Computed values

compound; symmetry; functional; remark; energy of mixing from Ba3Sr3Sn2O2 and Ba3Sr3Ge2O2 in the R-3m structure [meV/atom]
SnSr3Ba3GeO2; R-3m, No. 166; vdW-DF2; doubtful: the cell and its end members may not have kept one structure; 2.553